First-principles data

crystal & space group & case & theory & remark & result \\
\hline
amorphous InGaZnO$_4$ (a-InGaZnO$_4$) & - & Zn atom (bonded to 3 O and 1 H; to 4 O without the defect; 1.71 Å from the defect) at an O vacancy holding one H (charge +1; as H on metal; the missing O was bonded to 1 Ga and 3 Zn; nearest metals Zn at 1.8 Å, Zn at 1.9 Å, Zn at 2.6 Å, Ga at 3.0 Å and In at 3.4 Å) & LAK on r²SCAN geometries & such values missed their lab check; a learned potential made the glass; the sign means little, as η is near 1 & ⁶⁷Zn NQCC (C_Q) 14.8 MHz \\
interstitial Cu in amorphous HfSiO$_4$ & - & averaged over cells with only the lowest-energy site of each counted & HSE06 on r²SCAN geometries & not checked against measurements; a learned potential made the glass; a charge between them is left out, as it didn't stay on the guest & transition level ε(+1/-1) measured from the VBM 4.57 eV \\
gaseous MnO2F & - & name: fluorodioxomanganese & ωB97X-D3(BJ) & a ground state's spin is unsure & Mn Hirshfeld charge 0.69 e; Hirshfeld charge on each O atom -0.23 e; F Hirshfeld charge -0.23 e; net Hirshfeld spin population at the Mn site 1.99; per-atom O Hirshfeld spin population -0.04; net Hirshfeld spin population at the F site 0.09 \\
[TiF(OH)$_4$]⁻ dissolved in water & - & TBP geometry, singlet & ωB97M-V/SMD//B3LYP-D4 with no outer waters & - & highest occupied orbital eigenvalue ε$_H$ -10.589 eV; LUMO eigenvalue (state may have diffuse character) 0.775 eV; continuum-model energy of solvation -288.0 kJ mol⁻¹; dipole moment relative to the centre of mass 4.15 D \\
Ru(0001) at a terrace loading of 1.0 Cl/nm² & - & etch step *RuCl + *Cl → RuCl2(g) (the Ru is an adatom, and takes Cl from the terrace), in-plane supercell area: 1.01 nm2 & r²SCAN+rVV10 & not checked against measurements; a higher saddle may lie on the way; the open-shell product is less sure & overall barrier including desorption (largest rise from any state to a later one) 5.22 eV \\
C36 NbZn2 & P63/mmc & - & RPBE//rev-vdW-DF2 & not checked against measurements & heat of formation at 298 K from harmonic phonons -0.134 eV atom⁻¹ \\
the reaction SiHF* → SiF* + H* on Si/Ti-terminated C54-TiSi2(131) (axes a < b < c) & - & - & harmonic transition-state theory on rev-vdW-DF2 & this method missed its lab check on barriers & log10 of the forward rate coefficient in s⁻¹ at 200 °C 9.7; log10 of the forward rate coefficient in s⁻¹ at 300 °C 10.3; log10 of the forward rate coefficient in s⁻¹ at 400 °C 10.8; base-10 logarithm of the per-site reverse rate constant in s⁻¹ at 300 °C and unit coverages 11.3 \\
gas-phase dissociative electron attachment e⁻ + Sn(vinyl) → Sn⁻ + C2H3 & - & - & B2GP-PLYP-D3(BJ)//ωB97X-D3(BJ) & not checked against measurements & 0 K thermochemical limit for the reaction 1.57 eV \\
amorphous Si$_3$N$_4$, surface groups: 4.3 NH$_2$/nm² + 4.3 NH/nm² & - & reaction N-H* + Hf(NEtMe)4 → N-Hf(NEtMe)3* + HNEtMe (Hf(NEtMe)4 = tetrakis(ethylmethylamido)hafnium) at a full inhibitor layer of acetic acid (bound by AcOH + NH2* → C2H3O2* + NH3; 4.3 per nm²), at a gas pressure of 10 Pa, in a 1.16 nm² simulation cell & transition-state theory on HSE06-D3(BJ)//r²SCAN+rVV10 & not checked against measurements; crowded by its periodic images; its edge-sharing tetrahedra may be unusually reactive; one patch of a glass that a learned potential made; the slab has a lower form; with estimated vibrations & Arrhenius E$_a$ of the reaction from the adsorbed state at 250 °C 2.06 eV; log10 of the rate constant from the adsorbed state in s⁻¹ at 250 °C -10.0 \\
wurtzite zinc oxide & - & N at an interstitial site, net magnetization 1 μB (q = +2), 2 μB (q = +1), metastable geometry for q = +2 & HISS & one charge is never the lowest (negative U); such values missed their lab check & effective phonon energy ħΩ in charge state +2, along the +2/+1 configuration coordinate 25 meV; energy released on relaxing charge state +1 from the equilibrium geometry of charge state +2 to its own 1.60 eV; S (q = +1, from the q = +2 geometry) 54; effective phonon energy ħΩ in charge state +1, along the +2/+1 configuration coordinate 27 meV; emission bandwidth at 0 K for electron capture by a center of charge +2 0.53 eV \\
surface step SiHF$_3$(ads) → SiHF$_2$(ads) + F(ads) on CsCl-structured RuSi(110) with mixed Ru/Si termination & - & - & RPBE//rev-vdW-DF2 & the barrier may be too low, as DFT didn't follow the whole path; it probably has a faster way to split; DFT didn't follow the whole path & transition-state level on the energy profile, with the gas-phase reactant as zero 1.46 eV \\
aqueous-phase water attack that cleaves the Si-C bond of a low-k carbon-doped oxide model (the Si(OH)$_3$-CH$_3$ cluster) & - & 3 further explicit waters, in pure water, a second alternative to the lowest path found, dissociative path & ωB97M-V/SMD//B3LYP-D4 & this method missed its lab check & maximum Gibbs energy rise from the reactants or any minimum to a later transition state at 25 °C 209.3 kJ mol⁻¹ \\
WSSe/MoSe$_2$ bilayer (AbA CaC stacking, top layer ordered Se-W-S from the interface outward) & - & stacking written from the bottom layer up, anion sites capitalized, lattice mismatch fully accommodated by strain & DFT-LDA & not checked against measurements & VB edge position relative to E$_{vac}$ on the upper side -5.865 eV; E$_C$ − E$_{vac}$,top -4.666 eV \\
bare Cu(111) & - & reaction [C4H9O3P]H* + Ru(EtCp)2 → [C4H9O3P]Ru(EtCp)* + EtCpH (Ru(EtCp)2 = bis(ethylcyclopentadienyl)ruthenium) at a full inhibitor layer of butylphosphonic acid (bound by BuPO3H2 → PC4H10O3* + ½ H2; 5.4 per nm²), 1.48 nm² cell & r²SCAN+rVV10 & not checked against measurements; from a constrained structure, not a true saddle & E$_{TS}$ − E(separated reactants) 6.51 eV; activation barrier relative to the adsorbed state 7.11 eV \\
O_i in a-In-Zn-O (In:Zn = 2:1) & - & at a site where it rests at charge 0 as a peroxide ion, with O bonded to In at 2.21 Å, In at 2.27 Å, In at 2.27 Å, and O bonded to In at 2.09 Å, In at 2.36 Å, In at 2.64 Å & HISS & a learned potential made the glass; not checked against measurements, and a related check on crystals missed; one site in one model & transition level ε(0/-2) measured down from the CBM 1.11 eV; transition level ε(0/-2) measured from the VBM 1.72 eV \\
gaseous MoCl3 & - & - & ωB97M(2)//PBE0-D3(BJ) & - & E$_{BS}$(M$_S$ = 1/2) − E(S = 3/2) 66.1 kJ mol⁻¹ \\
wurtzite AlN with Mg on 16.7% of the cation sites and Si on 16.7% of the cation sites & - & (0001) film at +2% biaxial strain, one quasi-random Al32Mg8Si8N48 cell & DFT (PBEsol) & not checked against measurements & basal-plane static dielectric constant at fixed strain 9.09; c-axis static dielectric constant, strain-clamped 10.51 \\
SiHI* → SiI* + H* on the Si-terminated TaSi$_2$(10$\bar{1}$2) surface & - & - & r²SCAN+rVV10//rev-vdW-DF2 & not checked against measurements & reaction energy with each species adsorbed separately -0.36 eV \\
short-circuited Mo(110)/wurtzite AlN(0001)/Mo(110) capacitor & - & t$_{FE}$ = 8 cation layers, Mo (bcc) strained to the FE, abrupt interfaces, single domain & PBEsol with a finer k-mesh on r²SCAN+rVV10 geometries & the same calculation in HSE06 missed its lab check & φ$_{Bn}$ at the interface where P points from the electrode into the film 1.91 eV; electron Schottky barrier height with polarization pointing toward the interface 2.46 eV; hole Schottky barrier height with polarization pointing away from the interface 2.33 eV; depth of the valence-band maximum below the electrode Fermi level (P toward the interface) 1.77 eV \\
replacement of H$_2$O in [VF$_3$(H$_2$O)$_3$] by F⁻ to form [VF$_4$(H$_2$O)$_2$]⁻ in aqueous solution & - & - & PBE0-D3(BJ)/SMD//B3LYP-D4 with 12 explicit outer waters & the same calculation in ωB97M-V/SMD missed its lab check; the method's mean absolute error on like measurements is 2.2 log units & log10 K$_{assoc}$ at T = 25 °C 1.5 \\
clean Mo(110) surface & - & reaction MoO2Cl2 → MoO2Cl* + Cl* at a full inhibitor layer of hexafluoroacetylacetone (enol) (bound by Hhfac → C5HO2F6* + ½ H2; 2.6 per nm²), less one molecule per cell,, at a gas pressure of 10 Pa, in a 1.54 nm² simulation cell & transition-state theory on rev-vdW-DF2//r²SCAN+rVV10 & not checked against measurements; the product can fall back, so it assumes a further step that takes 1 s; with estimated vibrations & log10(r$_{net}$ / s⁻¹) per site at 250 °C, competing reactions neglected 1.0; log10(r$_{net}$ / s⁻¹) per site at 400 °C, competing reactions neglected 0.8; log10(r$_{net}$ / s⁻¹) per site at 550 °C, competing reactions neglected 0.6 \\
H-covered Si(001)-2×1, with one As atom in the nearest like top site that isn't bonded to the site & - & reaction H* + H* → H2(g) (recombinative desorption) at neighbouring atoms of two dimers in one row (Si-H and Si-H), no H on As, 2.36 nm² cell & HSE06-D3(BJ)//r²SCAN+rVV10 & r2SCAN+rVV10 missed its lab check on barriers & activation energy barrier (E$_a$) 2.32 eV; ΔE‡_rev (adsorbed products) 0.07 eV; overall energy barrier including desorption (largest rise from any state to a later one) 2.33 eV \\
diamond cubic silicon & #227 & substitutional Ga paired with a vacancy, charge 0, spin 1/2, about Cs symmetry, nucleus: Si with 4 Si at 2.36 Å, 5.92 Å from the atom with the most spin & PBEsol on HSE06 geometries & - & local spin population from Voronoi analysis 0.013 electrons \\
orthorhombic CrB$_4$ (chromium tetraboride) & #71 & crystal structure from r²SCAN, cell edges a, b, c in order of increasing length & DFT (PBEsol) & the lattice has imaginary phonons at 295 K in one or more functionals & Sharvin conductance per unit area through the (111) plane 0.190 ×10¹⁵ S/m² \\
gas-phase reaction cyclo[C(CH3)(SiI3)CHCHCHCH] → cyclo[C(CH3)(SiI2)CHCHCHCH] + I & - & - & CCSD(T)//PBE0-D3(BJ) & not checked against measurements & enthalpy of reaction at 298 K 293.2 kJ mol⁻¹ \\
XeF$_2$ + chlorinated monoclinic HfO$_2$($\bar{1}$11) system with 2.3 terminal and 6.9 bridging Cl per nm² & - & non-dissociative adsorption, θ = 0.76 nm⁻² & r²SCAN+rVV10 & at best metastable, as a reacted form is lower in r2SCAN+rVV10 & net QTAIM charge of the adsorbate -0.01 e; vacuum level shift upon adsorption -0.06 eV \\
gaseous CoCl2Br & - & name: bromodichlorocobalt & ωB97M-V//ωB97X-D3(BJ) & the triplet is spin-contaminated, so the true gap may differ much & electronic energy of the S = 1 state relative to the S = 2 state 0.46 eV \\
interstitial-type H defect near the boundary of non-crystalline HfO$_2$ on non-crystalline In$_2$O$_3$ & - & on the a-In$_2$O$_3$ side, 2.1 Å from interface 2, bonds: 1 O at charge +1, 1 In at charge -1 & TASK & one site in one model; shallow levels aren't counted & thermodynamically stable charge state for all Fermi levels in the gap of amorphous In$_2$O$_3$ 1 e \\
reaction Sc(Me-amd)Cp2(g) + 4 [Al(CH3)2Cl]2(g) → Al3Sc(s) + AlCp(g) + 4 Al(CH3)Cl2(g) + 17/5 CpH(g) + CH3NCCH2(g) + HCN(g) + 59/5 H2(g) & - & Me-amd: N,N'-dimethylacetamidinate & ωB97M(2) with measured sublimation enthalpies and rev-vdW-DF2's formation energy of the solid & the same calculation in ωB97M-V missed its lab check & Δ$_r$H(298 K) 18.58 eV \\
amorphous mixed oxide of indium, gallium and zinc in the atomic proportions 3:1:1 & - & H atom (neighbours Ga at 1.67 Å (which has 4 O), In at 2.03 Å (5 O); nearest O at 2.50 and 2.64 Å) at an O vacancy holding two H (charge +2; as one H on metal and a hydroxyl; the missing O was bonded to 3 In and 1 Ga; nearest metals Ga at 1.7 Å, In at 2.3 Å, In at 2.6 Å, In at 2.9 Å and In at 3.3 Å) & r2SCAN meta-GGA & such values missed their lab check, which had only other elements; a learned potential made the glass & C_Q(²H) 0.058 MHz; asymmetry η$_Q$ of the quadrupole coupling tensor 0.29 \\
trigonal Nb$_2$C (diniobium carbide) & #164 & cell and coordinates from the r²SCAN meta-GGA & LAK + Boltzmann transport with a constant mean free path & not checked against measurements; the lattice has imaginary phonons at 295 K in one or more functionals & orbital MR (B ⊥ I, Bλ = 100 T nm, three-axis average) 2.2 %; orbital MR (B ⊥ I, Bλ = 1000 T nm, three-axis average) 82 %; longitudinal Lorentz-force magnetoresistance Δρ/ρ$_0$ (three-axis mean, B × mean free path = 100 T nm) 1.6 %; longitudinal Lorentz-force magnetoresistance Δρ/ρ$_0$ (three-axis mean, B × mean free path = 1000 T nm) 44 % \\
first intermediate in the aqueous cleavage of the Si-O bond of Si(OH)3-OAl(OH)2(H2O) (a cluster model of a silicate of Al) by water & - & 3 further explicit waters, in pure water, associative path; at this point: adduct & B3LYP-D4/C-PCM & - & Si–O distance to the leaving group 1.786 angstrom \\